Computed values

According to HSE06 ΔSCF on r2SCAN+rVV10 geometries, a C atom (in C6H20N4Ta; bonded to 3 H and N; one of 6 alike) of the adsorbed product of the step O-Ta(NMe2)4* + NH3 → O-Ta(NH2)(NMe2)3* + HNMe2 (earlier: Ta(NMe2)5 binds at O-H and loses NMe2 as HNMe2) on SiO2(101) (α-cristobalite, single SiOH: 4.9 nm⁻²) (at a coverage of 0.61/nm²) (remark: its lab check passed, but had no case like this; the product may have lower forms) has a C 1s binding energy (referenced to the vacuum level of the adsorbate-free surface, calibrated to one measured line) of 291.43 eV. According to HSE06 ΔSCF on r2SCAN+rVV10 geometries, a C atom (bonded to O and 2 C) of intact adsorbed acetone on fluorinated monoclinic HfO2(-111), with 18.3 F per nm² (coverage 0.76 per nm²) (remark: its lab check passed, but had no case like this; the surface is metastable, as it has a lower form; a bond of the surface opens; less sure, as electrons probably drifted into a level that the hole pulls down) has a C 1s binding energy (referenced to the vacuum level of the adsorbate-free surface, calibrated to one measured line) of 295.37 eV.